Relaxed structures from a DFT study of the In vacancy at the In core of the 30° Shockley partial in InP (F-43m)

They can include metastable forms and reference structures, such as a clean host or a free molecule. Learned potentials proposed many of the starting structures, and made any amorphous part.

The defect in the dipole's cell (In287P288, charge +3), relaxed in r2SCAN:
575
Lattice="22.3452 -20.4671 0.9988 21.172 20.4671 -0.9253 0 0 16.707" pbc="T T T"
P 13 9.814 -0.38
In 29.916 10.623 -0.353
P 27.518 9.767 -0.262
In 15.426 10.658 -0.266
P 17.893 6.403 -0.216
P 25.147 6.375 -0.192
In 20.311 7.236 -0.185
In 27.548 7.218 -0.246
P 20.282 9.792 -0.206
In 22.697 10.631 -0.207
P 15.45 13.231 -0.246
P 22.697 13.187 -0.173
In 25.105 14.031 -0.21
In 17.884 14.051 -0.172
P 22.813 2.973 -0.091
In 17.966 3.85 -0.141
In 25.209 3.826 -0.116
P 17.948 16.614 -0.08
P 25.127 16.586 -0.129
In 20.381 17.474 -0.071
In 15.858 0.454 0.048
P 13.522 -0.472 0.144
P 27.782 -0.451 0.105
P 20.55 -0.419 0.062
In 22.955 0.424 0.066
P 18.293 -3.816 0.212
P 25.569 -3.829 0.236
In 20.698 -2.972 0.187
In 13.545 -3.027 0.292
In 27.995 -3.025 0.308
P 30.519 -7.203 0.429
In 11.174 -6.564 0.472
P 11.224 -4.051 0.487
P 8.741 -7.303 0.609
In 32.891 -6.2 0.589
P 32.823 -3.54 0.606
In 6.346 -3.012 0.727
In 35.309 -2.841 0.841
P 33.602 0.728 0.83
P 6.389 -0.448 0.863
In 4.057 0.467 0.977
P 42.931 -0.431 1.084
P 35.594 -0.217 1.126
In 40.547 0.449 1.148
P 4.411 3.001 1.234
In 6.865 3.834 1.302
In 36.031 3.9 1.381
P 6.924 6.392 1.425
P 33.687 2.867 1.479
P 35.977 6.432 1.501
P 9.971 -0.637 1.628
In 9.361 7.211 1.628
P 11.892 2.928 1.723
In 31.147 7.273 1.722
P 31.138 9.81 1.728
In 11.785 10.695 1.684
P 28.775 6.349 1.83
P 14.241 6.398 1.777
P 16.646 9.808 1.829
In 26.311 10.621 1.834
In 14.3 3.838 1.856
In 28.822 3.791 1.92
P 21.523 6.384 1.912
In 16.663 7.246 1.86
In 23.931 7.227 1.898
P 23.902 9.78 1.879
In 19.07 10.64 1.881
P 19.086 13.2 1.914
P 26.304 13.175 1.866
In 21.505 14.046 1.925
P 19.184 2.986 1.97
P 26.428 2.961 1.975
In 21.593 3.83 1.987
P 21.56 16.605 2.01
In 23.976 17.466 1.985
In 12.239 0.416 2.145
In 21.956 -16.606 2.225
P 16.951 -0.416 2.197
P 24.19 -0.443 2.157
In 19.352 0.437 2.156
In 26.58 0.419 2.202
P 19.537 -17.463 2.257
P 22.014 -14.05 2.319
In 24.434 -13.202 2.335
P 21.916 -3.832 2.281
In 17.097 -2.969 2.306
In 24.326 -2.997 2.308
In 17.217 -13.178 2.363
P 17.199 -10.632 2.406
P 24.449 -10.642 2.375
In 19.611 -9.782 2.368
In 26.871 -9.798 2.43
P 19.575 -7.229 2.358
P 26.861 -7.233 2.41
In 14.749 -6.394 2.441
In 21.987 -6.388 2.351
P 14.705 -3.84 2.407
P 29.248 -3.811 2.419
In 29.282 -6.377 2.5
In 9.958 -3.103 2.469
P 31.725 -10.674 2.582
In 12.374 -9.811 2.55
P 12.354 -7.267 2.598
P 34.144 -7.18 2.636
In 7.533 -6.447 2.704
In 31.525 -2.557 2.684
In 36.573 -6.347 2.816
P 7.556 -3.896 2.766
In 7.817 0.429 2.797
P 36.608 -3.759 2.882
In 39.071 -2.976 2.994
P 2.966 -0.441 3.085
In 0.584 0.441 3.136
P 39.236 -0.41 3.18
In 36.873 0.542 3.264
P 8.136 2.928 3.375
P 37.112 3.065 3.516
In 32.374 3.708 3.625
In 34.766 7.232 3.612
P 10.584 6.316 3.738
P 32.39 6.285 3.711
In 10.593 3.729 3.751
In 12.997 7.227 3.846
P 12.997 9.808 3.789
In 29.924 10.647 3.82
In 30.366 -0.043 3.897
P 30.087 2.647 3.85
In 27.558 7.214 3.912
P 27.529 9.768 3.908
In 15.419 10.663 3.901
P 15.435 13.238 3.913
P 15.524 2.982 3.982
In 17.948 3.832 4.04
P 17.882 6.391 3.961
P 25.152 6.375 3.981
In 20.301 7.233 3.993
P 20.279 9.792 3.972
In 22.694 10.637 3.97
P 22.708 13.197 4.005
In 25.121 14.048 3.967
In 17.87 14.055 3.995
P 25.184 16.61 4.048
P 22.817 2.969 4.082
In 25.212 3.824 4.054
P 17.925 16.62 4.076
In 20.359 17.468 4.102
P 20.587 -0.432 4.234
In 15.659 0.436 4.246
In 22.98 0.418 4.233
P 23.135 -17.471 4.313
In 25.561 -16.611 4.328
P 27.843 -0.482 4.252
In 18.367 -16.583 4.359
P 25.631 -14.054 4.429
P 18.398 -14.035 4.445
In 20.814 -13.189 4.412
P 23.195 -7.244 4.447
In 18.367 -6.391 4.45
P 25.527 -3.867 4.418
P 18.308 -3.837 4.388
In 20.708 -2.985 4.366
P 13.221 -0.43 4.37
In 28.056 -13.211 4.505
P 20.811 -10.636 4.455
P 28.087 -10.647 4.529
In 15.991 -9.806 4.506
In 23.228 -9.798 4.459
P 15.964 -7.255 4.509
In 25.614 -6.421 4.486
In 13.47 -2.98 4.473
In 27.928 -3.032 4.454
P 13.591 -10.694 4.591
P 30.519 -7.226 4.604
P 32.954 -3.733 4.621
In 30.512 -9.804 4.652
In 11.109 -6.357 4.659
In 32.929 -6.325 4.706
P 11.054 -3.769 4.679
P 8.733 -7.272 4.785
In 6.431 -3.006 4.896
In 35.401 -3.007 5.012
P 6.726 -0.445 4.99
In 4.281 0.424 5.126
P 35.718 -0.442 5.342
P 42.846 -0.436 5.251
In 40.464 0.445 5.292
P 4.445 2.979 5.401
In 6.886 3.814 5.46
In 35.982 3.954 5.633
P 6.932 6.377 5.588
P 35.979 6.477 5.709
P 33.574 3.127 5.821
In 9.362 7.203 5.798
In 31.167 7.193 5.807
In 33.553 0.645 5.851
P 11.843 2.894 5.931
In 28.874 3.687 5.925
P 28.796 6.27 5.941
P 31.145 9.749 5.862
In 11.788 10.669 5.865
In 14.272 3.809 6.045
P 14.225 6.376 5.958
In 16.649 7.238 6.035
P 16.634 9.806 6.001
In 26.308 10.612 5.999
P 26.297 13.164 6.044
P 26.45 2.939 6.124
P 19.186 2.986 6.141
P 21.522 6.382 6.085
In 23.93 7.223 6.065
P 23.899 9.776 6.053
In 19.06 10.641 6.054
P 19.077 13.205 6.083
In 21.499 14.049 6.095
In 23.974 17.477 6.143
In 21.595 3.829 6.155
P 21.556 16.61 6.176
P 31.405 -0.48 6.342
P 16.966 -0.427 6.295
P 24.194 -0.447 6.332
In 19.359 0.435 6.29
In 26.597 0.394 6.302
P 19.52 -17.472 6.435
In 21.94 -16.606 6.405
P 22.002 -14.051 6.496
In 17.223 -13.163 6.548
In 24.421 -13.198 6.514
In 19.613 -9.778 6.549
P 19.574 -7.227 6.544
In 21.986 -6.389 6.532
P 14.702 -3.856 6.531
P 21.913 -3.834 6.471
In 17.092 -2.979 6.462
In 24.321 -2.999 6.49
P 17.2 -10.62 6.595
P 24.442 -10.641 6.551
In 26.865 -9.807 6.611
P 26.855 -7.245 6.586
In 14.75 -6.41 6.594
P 29.25 -3.832 6.568
In 12.105 0.409 6.565
In 12.369 -9.838 6.668
P 12.354 -7.292 6.679
In 29.275 -6.398 6.673
In 31.698 -3.019 6.7
P 31.724 -10.686 6.756
P 34.15 -7.216 6.817
In 7.525 -6.461 6.893
In 9.923 -3.103 6.908
In 36.583 -6.406 7.016
P 7.526 -3.915 6.987
P 36.64 -3.832 7.102
In 39.089 -3.005 7.183
P 2.971 -0.426 7.174
In 7.681 0.443 7.221
In 0.572 0.438 7.254
P 39.295 -0.442 7.394
In 36.949 0.486 7.46
P 8.093 2.963 7.576
P 9.932 -0.631 7.734
P 37.111 3.024 7.697
In 34.775 7.322 7.808
In 10.562 3.747 7.948
In 32.329 3.951 7.924
P 10.574 6.327 7.919
P 32.371 6.472 7.933
In 12.993 7.224 8.028
In 27.572 7.174 8.034
P 12.998 9.801 7.976
In 29.923 10.596 7.964
P 30.006 2.983 8.122
P 17.887 6.407 8.137
P 25.157 6.362 8.143
P 27.527 9.732 8.059
P 20.275 9.794 8.145
In 15.424 10.647 8.091
In 22.691 10.631 8.143
P 15.447 13.218 8.116
In 25.1 14.031 8.138
P 15.553 2.991 8.158
P 22.821 2.968 8.248
In 25.223 3.812 8.203
In 17.964 3.853 8.211
In 20.306 7.238 8.166
P 22.69 13.187 8.179
In 17.879 14.051 8.181
P 25.123 16.586 8.222
In 30.133 0.457 8.349
P 17.943 16.616 8.271
In 20.378 17.473 8.284
P 27.787 -0.465 8.428
P 20.548 -0.421 8.411
In 22.955 0.418 8.395
In 15.856 0.455 8.402
P 23.136 -17.475 8.479
In 18.359 -16.592 8.538
In 25.566 -16.617 8.487
In 20.692 -2.974 8.542
P 13.521 -0.475 8.497
P 25.63 -14.06 8.594
P 18.398 -14.042 8.625
In 20.814 -13.191 8.593
P 20.816 -10.637 8.632
In 23.233 -9.794 8.638
P 23.208 -7.237 8.624
In 18.359 -6.374 8.628
P 18.287 -3.82 8.567
P 25.571 -3.844 8.586
In 13.543 -3.03 8.643
In 27.993 -3.02 8.63
In 28.061 -13.229 8.673
P 28.085 -10.663 8.705
In 15.989 -9.772 8.687
P 15.951 -7.222 8.691
In 25.624 -6.403 8.66
P 13.574 -10.605 8.776
In 30.51 -9.82 8.828
P 30.516 -7.241 8.78
In 11.173 -6.573 8.818
P 11.223 -4.058 8.837
P 32.971 -3.79 8.837
P 8.743 -7.325 8.947
In 32.94 -6.381 8.898
In 6.343 -3.013 9.079
In 35.415 -3.012 9.197
P 6.388 -0.449 9.214
In 4.055 0.465 9.325
P 42.905 -0.43 9.434
P 35.693 -0.436 9.527
In 40.511 0.441 9.498
P 4.412 2.998 9.585
In 6.865 3.829 9.655
In 35.988 3.949 9.805
P 6.922 6.387 9.779
P 35.982 6.476 9.874
P 9.971 -0.639 9.978
In 33.534 0.676 10.037
P 33.566 3.159 10.015
In 9.359 7.202 9.984
In 31.148 7.292 10.037
P 11.893 2.929 10.078
P 14.237 6.403 10.14
P 31.139 9.827 10.062
In 11.789 10.663 10.055
In 14.3 3.842 10.214
In 28.78 3.86 10.199
P 28.765 6.4 10.157
In 16.662 7.247 10.218
In 23.942 7.222 10.233
P 16.64 9.81 10.193
P 23.908 9.776 10.222
In 19.066 10.639 10.236
In 26.319 10.61 10.156
P 26.307 13.166 10.204
P 19.189 2.99 10.319
P 26.415 2.964 10.315
In 21.602 3.83 10.328
P 21.53 6.384 10.257
P 19.081 13.2 10.269
In 21.501 14.044 10.279
In 23.975 17.463 10.339
P 21.556 16.604 10.365
P 31.376 -0.46 10.471
P 24.175 -0.442 10.499
In 12.239 0.415 10.498
In 19.355 0.441 10.505
In 26.56 0.417 10.487
P 19.528 -17.472 10.612
In 21.948 -16.61 10.578
P 21.923 -3.829 10.633
P 16.954 -0.411 10.55
P 22.008 -14.054 10.672
In 17.225 -13.16 10.724
In 24.429 -13.206 10.689
P 24.444 -10.646 10.728
In 19.617 -9.775 10.721
P 19.579 -7.223 10.711
In 21.991 -6.384 10.703
In 17.097 -2.965 10.66
In 24.333 -2.994 10.652
P 17.205 -10.616 10.762
In 26.865 -9.808 10.784
P 26.854 -7.244 10.761
In 14.75 -6.388 10.793
P 14.705 -3.835 10.76
P 29.239 -3.836 10.761
In 9.958 -3.105 10.818
P 31.722 -10.687 10.939
In 12.376 -9.8 10.899
P 12.355 -7.258 10.948
In 29.275 -6.408 10.85
In 31.666 -3.016 10.871
P 34.152 -7.223 11.019
In 7.537 -6.455 11.043
P 7.557 -3.902 11.112
In 7.817 0.427 11.149
In 36.583 -6.395 11.204
P 36.628 -3.817 11.304
In 39.08 -2.996 11.363
P 2.968 -0.444 11.433
In 0.587 0.439 11.477
P 39.259 -0.43 11.568
In 36.896 0.5 11.689
P 8.137 2.927 11.729
P 37.111 3.041 11.877
In 34.784 7.293 11.985
In 10.594 3.73 12.107
In 32.321 3.956 12.122
P 10.584 6.317 12.096
P 32.368 6.479 12.114
In 12.994 7.234 12.214
In 27.543 7.259 12.245
P 12.99 9.818 12.176
In 29.928 10.662 12.162
P 15.529 2.986 12.336
P 29.986 3.014 12.299
P 17.888 6.392 12.315
P 25.153 6.383 12.33
In 20.309 7.231 12.343
P 20.286 9.79 12.322
P 27.526 9.803 12.252
In 22.704 10.633 12.317
In 15.419 10.657 12.275
P 15.434 13.231 12.309
In 25.128 14.04 12.313
P 22.819 2.977 12.433
In 17.955 3.833 12.392
In 25.212 3.833 12.4
P 22.713 13.193 12.354
In 17.871 14.045 12.359
P 17.927 16.607 12.447
P 25.187 16.603 12.398
In 30.136 0.483 12.491
In 20.36 17.462 12.463
P 20.589 -0.426 12.586
P 27.781 -0.443 12.597
In 15.663 0.44 12.6
In 22.979 0.428 12.578
P 23.141 -17.473 12.658
In 18.361 -16.587 12.712
In 25.565 -16.611 12.678
P 18.316 -3.826 12.74
In 20.717 -2.978 12.716
P 13.223 -0.424 12.724
P 25.632 -14.054 12.781
P 18.401 -14.036 12.8
In 20.818 -13.186 12.767
P 20.817 -10.631 12.808
In 23.234 -9.789 12.813
P 23.206 -7.231 12.799
In 18.377 -6.378 12.803
In 25.624 -6.4 12.836
P 25.562 -3.839 12.76
In 13.471 -2.974 12.826
In 27.974 -2.999 12.813
In 28.057 -13.211 12.858
P 28.086 -10.646 12.884
In 16.006 -9.778 12.863
P 15.973 -7.232 12.863
P 13.604 -10.641 12.951
In 30.512 -9.805 13.006
P 30.521 -7.226 12.959
In 11.111 -6.347 13.009
P 11.054 -3.76 13.032
P 32.959 -3.738 13.023
P 8.735 -7.258 13.133
In 32.937 -6.335 13.08
In 6.434 -3.01 13.246
P 6.729 -0.447 13.342
In 35.41 -2.933 13.394
In 4.285 0.425 13.476
P 42.884 -0.444 13.603
In 40.514 0.443 13.648
P 35.618 -0.37 13.759
P 4.448 2.981 13.753
In 6.888 3.818 13.813
P 6.936 6.384 13.942
In 35.983 3.962 13.989
P 35.991 6.489 14.062
P 33.574 3.175 14.169
In 9.366 7.215 14.153
In 31.154 7.303 14.215
P 31.139 9.837 14.24
In 11.777 10.723 14.244
P 11.845 2.896 14.286
P 14.23 6.377 14.316
P 28.76 6.439 14.337
In 14.275 3.809 14.4
In 28.779 3.909 14.372
P 21.529 6.384 14.439
In 16.656 7.234 14.391
In 23.937 7.227 14.422
P 16.644 9.799 14.363
P 23.904 9.779 14.407
In 19.069 10.637 14.409
In 26.312 10.618 14.36
P 19.087 13.199 14.442
P 26.3 13.169 14.399
In 21.508 14.045 14.449
P 19.192 2.988 14.496
P 26.426 2.976 14.504
In 21.6 3.831 14.512
P 21.565 16.605 14.532
In 23.982 17.473 14.495
P 16.971 -0.422 14.648
P 31.383 -0.432 14.572
In 19.365 0.439 14.646
P 24.174 -0.439 14.695
In 26.552 0.426 14.666
P 19.543 -17.472 14.776
In 21.956 -16.603 14.752
P 22.01 -14.048 14.849
P 21.926 -3.825 14.82
In 17.098 -2.973 14.815
In 24.337 -2.995 14.836
In 17.232 -13.153 14.902
In 24.427 -13.193 14.867
P 17.21 -10.609 14.948
P 24.445 -10.636 14.905
In 19.622 -9.77 14.902
P 19.583 -7.218 14.896
P 26.851 -7.236 14.94
In 14.757 -6.394 14.949
In 21.995 -6.381 14.885
P 14.707 -3.843 14.885
P 29.223 -3.827 14.931
In 12.105 0.411 14.92
In 33.596 0.76 14.856
In 12.379 -9.802 15.03
In 26.867 -9.8 14.964
P 12.359 -7.262 15.036
In 29.27 -6.398 15.025
P 31.726 -10.67 15.114
In 31.632 -2.969 15.06
P 34.119 -7.141 15.233
In 7.53 -6.459 15.248
P 7.527 -3.912 15.34
In 9.924 -3.099 15.263
In 36.565 -6.354 15.389
P 36.599 -3.773 15.504
In 39.08 -3.011 15.548
P 2.987 -0.429 15.528
In 0.592 0.441 15.61
In 7.68 0.445 15.575
P 39.379 -0.462 15.748
In 37.039 0.437 15.786
P 8.093 2.965 15.93
P 37.169 2.997 16
P 9.932 -0.627 16.091
In 34.788 7.341 16.158
In 29.96 0.641 16.313
In 10.562 3.751 16.301
In 32.436 4.025 16.268
P 10.576 6.333 16.272
P 32.373 6.531 16.311
In 12.993 7.233 16.379
P 15.556 2.988 16.51
P 30.049 3.123 16.47
P 23.144 -17.472 16.832
In 25.572 -16.611 16.84
In 18.388 -16.585 16.875
P 25.638 -14.053 16.947
In 20.823 -13.184 16.946
P 18.411 -14.037 16.974
In 28.068 -13.216 17.026
P 20.822 -10.63 16.986
In 15.998 -9.764 17.04
In 23.238 -9.787 16.994
P 15.956 -7.215 17.045
P 23.212 -7.229 16.978
In 18.365 -6.37 16.981
In 25.629 -6.392 17.02
P 13.583 -10.59 17.131
P 28.095 -10.646 17.058
In 30.519 -9.79 17.183
